Q: What does DD-PBE0 on HSE06 geometries give for B on Mg's site next to Sc on Mg's site in MgO (space group Fm-3m) (charge -1, spin 1/2, about Cs symmetry, nucleus: Sc with 6 O at 2.05 to 2.41 Å and 1 B at 2.38 Å, part of the defect, 2.38 Å from the atom with the most spin) (remark: transition-metal guests' couplings missed their lab check)?
A: The isotropic ⁴⁵Sc hyperfine coupling constant A_iso is -5.48 MHz and the axial ⁴⁵Sc HFC parameter b (A∥ = A_iso + 2b) is 8.49 MHz.

Task: estimate the r2SCAN+rVV10 result for a vacuum-separated Hf0.5Zr0.5O2 (110) slab containing 6 cation planes and constructed from the tetragonal structure (space group P42/nmc) (3.6 x 3.6 x 5.2 Å reference cell for hkl, interleaved Hf and Zr planes, top and bottom surfaces each with 1 HF adsorbed per 26 Å² cell) (remark: not checked against measurements; the bare film is only metastable; it may have no barrier to the lower form; only metastable).
Answer: ΔE per adsorbed HF with respect to the clean film (negative when adsorption is favored) -2.539 eV

Q: What does r2SCAN+rVV10 give for a surface Hf atom (bonded to 6 O, and to F of the adsorbate; 1.1 Å below the adsorbate-free surface's top heavy atom) beside intact adsorbed CHF3 on bare monoclinic HfO2(-111) (coverage 0.76 per nm²)?
A: The shortest Hf–O bond is 2.02 angstrom, the Hf-O bond length (max) is 2.24 angstrom and the d(Hf–F_ads) is 2.49 angstrom.

Q: What does binary-encounter-Bethe (BEB) theory on G0W0 levels//ωB97X-D3(BJ) give for gaseous Ge(OH)(iPr-amd) (name: (N,N'-diisopropylacetamidinato)(hydroxo)germanium) (remark: this method missed its lab check)?
A: The peak value of the total electron ionisation cross-section Q_ion is 32.6 Å².

Q: What does r2SCAN meta-GGA give for a Zn atom (neighbours O at 1.95, 1.98, 2.04 and 2.10 Å; nearest metal Zn at 2.85 Å; 3.1 Å from the defect) at an O vacancy with one H 4.7 Å away (charge 0; as H on metal; the missing O was bonded to 1 In and 2 Zn; the metals nearest to the vacant site are In at 1.6 Å, Zn at 2.2 Å, Zn at 2.4 Å, Zn at 3.1 Å and Ga at 3.4 Å) in amorphous In-Ga-Zn-O (In:Ga:Zn = 1:1:2) (remark: not checked against measurements; a learned potential made the glass; it may ionize in a larger cell; the isotropic part lacks core polarization; this form is never the stable one in HSE06)?
A: The isotropic HFCC of ⁶⁷Zn is 6.3 MHz, the zinc-67 principal hyperfine parameter A of smallest magnitude is 6.1 MHz, the intermediate-magnitude principal value of the ⁶⁷Zn hyperfine tensor is 6.2 MHz and the largest-magnitude principal value of the ⁶⁷Zn hyperfine tensor is 6.6 MHz.

Q: What does harmonic transition-state theory on r2SCAN+rVV10//rev-vdW-DF2 give for the reaction Pt(CH2CHCH2)2* → Pt(CH2CHCH2)* + CH2CHCH2* on Si-terminated PtSi(011) (axes b < a < c) precovered with 3.8 CH2CHCH2 per nm² (periodic surface cell of 1.58 square nanometres) (remark: the same calculation in rev-vdW-DF2 missed its lab check on clean surfaces' barriers; the layer rearranges into a higher form than its reference, and a lower one may exist; any barrier to entering the layer is left out; no saddle, and the path may rise further; may be too fast, as any rise to the separated fragments isn't counted)?
A: The log10 of the reactive uptake coefficient at 300 °C, excluding site blocking by the layer is 0.0.

Q: What does ωB97M-V/SMD//B3LYP-D4 give for Si-Br bond breaking on halogen-etched silicon with H2O as the attacking species (Si(SiH3)3-Br cluster, aq.) (extra explicit H2O: 6, medium: pure water, mechanism: associative) (remark: this method missed its lab check; rough, as its top isn't a saddle)?
A: The effective activation Gibbs energy at 25 °C (maximum rise above the lowest preceding minimum, reactants included) is 25.6 kJ/mol and the lg(k/s⁻¹) per bond from Eyring theory in pure H2O at 25 °C is 8.3.

Q: What does harmonic transition-state theory on rev-vdW-DF2 give for Si2Cl6* → SiCl2SiCl3* + Cl* on Co-precovered Co/Si-terminated CoSi(100) (20.5 Co/nm²) (periodic surface cell of 1.17 square nanometres) (remark: this method missed its lab check on clean surfaces' barriers; it may split as it lands; may be too fast, as any rise to the separated fragments isn't counted; further bonds break past the saddle)?
A: The log10 k_fwd (s⁻¹) at 200 °C is 11.2, the log10 k_fwd (s⁻¹) at 300 °C is 11.4 and the log10 k_fwd (s⁻¹) at 400 °C is 11.6.

Q: What does harmonic transition-state theory on RPBE//rev-vdW-DF2 give for the SiH3–Cl bond-breaking step SiH3Cl* → SiH3* + Cl* on Si-terminated NiSi2(111) with 1.7 PF3 nm⁻² preadsorbed (periodic surface cell of 1.15 square nanometres) (remark: an adsorbed state may be short-lived; only an estimate, as no saddle converged)?
A: The log10 of the backward rate constant in site⁻¹ s⁻¹ at 300 °C and unit coverages is -2.8.

Task: estimate the HSE06 on r2SCAN geometries result for a hydroxyl's O at interstitial H (charge +1) in amorphous In-Ga-Zn-O (In:Ga:Zn = 3:2:1) (remark: such values missed their lab check; a learned potential made the glass; some sites include a lasting rearrangement of the glass).
Answer: mean absolute nuclear quadrupole coupling constant C_Q of oxygen-17 across 32 sites 5.52 MHz, lower end of the range of ¹⁷O C_Q magnitudes across 32 sites 4.19 MHz, greatest magnitude of C_Q = e²qQ/h for ¹⁷O among 32 sites 7.24 MHz, standard deviation (1σ) of the magnitude of the ¹⁷O quadrupolar coupling constant C_Q over 32 sites 0.78 MHz, absolute value of C_Q(¹⁷O), averaged over the 3 sites with 1 Ga + 1 Zn coordination 6.42 MHz and mean ¹⁷O abs(C_Q), 4 sites bonded to 2 In 5.58 MHz

Q: What does r2SCAN+rVV10//rev-vdW-DF2 give for *SiCl2I → *SiClI + *Cl on the Co/Si-terminated CoSi2(110) facet (remark: the same calculation in rev-vdW-DF2 missed its lab check)?
A: The Ea from the adsorbed reactant is 0.50 eV.

Q: What does RPBE give for intergranular phosphorus diffusion along the Σ3(111)[1-10] symmetrical tilt boundary in fcc rhodium (remark: the same calculation in r2SCAN missed its lab check)?
A: The energy of substitutional P above the most favourable P configuration there is 0.00 eV, the relative energy of the substitutional P–vacancy pair on Rh sites, referenced to the most stable P state there is 1.09 eV and the energy of the P interstitial/interstitialcy relative to the lowest-energy P configuration there is 0.87 eV.

Task: estimate the r2SCAN meta-GGA result for a free-standing 0.73 nm thick (010) film of TiSi (space group Pnma) (4 atomic layers, 300 K, current along [001]) (remark: not checked against measurements; very sensitive to the Fermi level).
Answer: per-area ballistic conductance ratio (G/A)/(G/A)_bulk 1.08 and σ/σ_bulk (same constant τ) 0.614

Task: estimate the optB86b-vdW on r2SCAN geometries result for Pt diffusion by exchange with a vacancy in trigonal Al3Ni2 (space group P-3m1, #164) (on the Ni sublattice, in a pair with one Ni vacancy) (remark: the same calculation in r2SCAN missed its lab check).
Answer: extrinsic diffusion activation energy (fixed vacancy concentration) 2.47 eV

Task: estimate the LAK on r2SCAN geometries result for an In atom (with a share of the trapped electrons; neighbours O at 2.13, 2.14, 2.24 and 2.35 Å; nearest metal In at 2.79 Å; 2.84 Å from the defect) at interstitial H (charge -1; as a hydroxyl; nearest metals Ga at 2.6 Å, In at 2.7 Å, In at 2.9 Å, In at 2.9 Å and Ga at 2.9 Å) in amorphous oxide of In and Ga in the atomic ratio 1:1 (remark: such values missed their lab check, which had only other elements; a learned potential made the glass; metals trap two of the electrons, and in HSE06 such forms are almost never as stable as charge +1).
Answer: ¹¹⁵In quadrupolar coupling constant C_Q -263 MHz and EFG asymmetry parameter η 0.46

Task: estimate the optB88-vdW//rev-vdW-DF2 result for the reaction Ir(EtCp)(chd)* + O* → Ir(chd)* + cyclo[C(CH2CH3)(O)CHCHCHCH]* on Ir(211) (chd: 1,3-cyclohexadiene) (remark: the same calculation in rev-vdW-DF2 missed its lab check; an adsorbate's ring lies on the surface, and has nearly left its metal; a much lower path may exist; only an estimate, as no saddle converged).
Answer: barrier height from the separately adsorbed reactants 3.75 eV

Q: What does optB88-vdW//rev-vdW-DF2 give for the surface step H2* + F* → HF* + H* on an Ru(0001) slab carrying 11.8 preadsorbed F atoms per nm² (periodic surface cell of 1.02 square nanometres) (remark: the same calculation in rev-vdW-DF2 missed its lab check on clean surfaces' barriers; an adsorbed state may be short-lived)?
A: The Ea,rev (from separately adsorbed products) is 1.79 eV.

Q: What does ωB97M-V/SMD//B3LYP-D4 give for the aqueous cleavage of the Si-Si bond of Si(SiH3)(OH)2-SiH3 (a cluster model of silicon) by OH⁻ (1 further explicit water, etchant at 1 mol/L, associative path) (remark: this method missed its lab check; with so few waters the barrier may be far off)?
A: The gas-phase electronic component of the free-energy barrier at 25 °C is 41.7 kJ/mol, the solvation contribution to the Gibbs free energy of activation (implicit solvent, 25 °C) is 5.8 kJ/mol, the ZPE part of the Gibbs barrier (25 °C) is -9.4 kJ/mol, the thermal enthalpy component of the free energy barrier at 25 °C is -3.1 kJ/mol and the entropy term (-TΔS) of the free energy barrier at 25 °C is 7.4 kJ/mol.

Task: estimate the GGA-PBEsol result for (Ga, V) co-doped monoclinic ZrO2 (P21/c) with 3.12% Ga and 3.12% V on the cation sites (0 GPa, Zr30GaVO64 quasirandom supercell, single configuration) (remark: not checked against measurements).
Answer: shortest pseudocubic lattice parameter 5.118 angstrom, intermediate-length cell edge in the pseudocubic setting 5.169 angstrom and longest edge of the pseudocubic cell 5.316 angstrom

Q: What does r2SCAN meta-GGA give for a missing Zn atom (v(Zn)) in zinc-blende ZnSe (space group F-43m, #216) (M_tot = 1 μ_B at q = +1, M_tot = 0 μ_B at q = 0) (remark: the same atoms are lower as another defect; the spin is unsure; one charge would lose its carrier to a band; depends on the cell's size; such values missed their lab check)?
A: The Franck–Condon shift dFC in charge state +1, from the geometry of charge state 0 is 0.09 eV, the Huang-Rhys parameter for charge state +1, from the relaxed geometry of charge state 0 is 4.7, the accepting-mode phonon energy ħΩ for charge state +1, along the +1/0 configuration coordinate is 11 meV, the Franck–Condon shift dFC in charge state 0, from the geometry of charge state +1 is 0.11 eV, the Huang-Rhys parameter for charge state 0, from the relaxed geometry of charge state +1 is 5.4 and the accepting-mode phonon energy ħΩ for charge state 0, along the +1/0 configuration coordinate is 14 meV.

Task: estimate the r2SCAN with semicore states result for an In atom (bonded to 5 O at 2.06 to 2.25 Å) in amorphous In-Zn oxide (In:Zn = 5:1) (defect-free, quenched sample 7) (remark: such values missed their lab check, which had only other elements; a learned potential made the glass).
Answer: ¹¹⁵In quadrupolar coupling constant C_Q -262 MHz

Q: What does rev-vdW-DF2 give for Pd_4 cluster on α-cristobalite SiO2(101) functionalized with F at 4.9 per nm² (best structure from the search, no reaction with the substrate) (remark: the same calculation in r2SCAN+rVV10 missed its lab check)?
A: The energy per atom relative to the bulk metal is 2.18 eV, the E_bind per atom, free-atom reference (positive = stable) is 1.84 eV and the dissociation energy into adsorbed 2-atom and 2-atom clusters is 3.34 eV.

Task: estimate the HSE06 (partly with r2SCAN force constants) + T-matrix and Boltzmann transport result for Sn at the As position (Sn(As)) in zinc-blende gallium monoarsenide (space group F-43m, #216) (1 × 10^20 defects per cm^3, each with charge +1 and 2 unpaired electrons, no phonon scattering by free carriers) (remark: the same calculation in r2SCAN missed its lab check on dopants that give free carriers; leaves out scattering by the defect's spin or reorientation; rough, as its electronic state depends on the k-points).
Answer: ⟨τph-def⁻¹⟩ at 0.5 THz (mass difference only) 0.0042 ns⁻¹, ⟨τph-def⁻¹⟩ at 1 THz (mass difference only) 0.085 ns⁻¹, ⟨τph-def⁻¹⟩ at 1.5 THz (mass difference only) 0.73 ns⁻¹, ⟨τph-def⁻¹⟩ at 2 THz (mass difference only) 6.3 ns⁻¹, ⟨τph-def⁻¹⟩ at 3 THz (mass difference only) 5.0 ns⁻¹ and ⟨τph-def⁻¹⟩ at 4 THz (mass difference only) 2.2 ns⁻¹

Q: What does PBEsol on HSE06+D3(BJ) geometries give for an O dangling bond (backed by three Hf) (charge -1; 1.5 Å into the amorphous HfO2 from the interface; nearest its centre are O at 0.0 Å, Hf at 2.1 Å and Hf at 2.2 Å) in a stack of HfO2 (amorphous) on MoS2 (monolayer) (remark: atoms' shifts narrowly missed their lab check; one small model of the interface)?
A: The defect-induced initial-state ΔEB(O 1s) for one atom at a distance of 3.8 Å from the defect center is -0.13 eV and the defect-induced initial-state ΔEB(O 1s) for one atom at a distance of 3.9 Å from the defect center is -0.22 eV.